Within r²SCAN+rVV10, BaZrO$_{3}$ perovskite with 2 Ta on Zr sites and 1 barium vacancy per 8 f.u. (lowest arrangement found, stress-free, space group R-3m, pseudocubic axes a ≤ b ≤ c) (remark: this method missed its lab check) is found to have a frequency of the soft mode polarized along a of 121 cm^-1, a b-axis soft-mode frequency of 121 cm^-1, a polar soft-mode frequency ω$_{SM}$ along c of 121 cm^-1, a soft-mode share of the a-axis lattice permittivity of 0.25, a Δε$_{soft}$/ε$_{ion}$ along b of 0.25 and a c-axis soft-mode contribution normalized to the c-axis ionic dielectric constant of 0.25.
Within G0W0@ωB97X-D3(BJ)//ωB97X-D3(BJ), gaseous BH(OMe)2 (name: dimethoxyborane) is found to have an ionisation energy of occupied level 7, counted from the highest, degenerate levels grouped of 15.7 eV, an ionisation energy of occupied level 8, counted from the highest, degenerate levels grouped of 16.2 eV, an ionisation energy of occupied level 9, counted from the highest, degenerate levels grouped of 16.6 eV, an ionisation energy of occupied level 10, counted from the highest, degenerate levels grouped of 17.0 eV and an ionisation energy of occupied level 11, counted from the highest, degenerate levels grouped of 18.2 eV.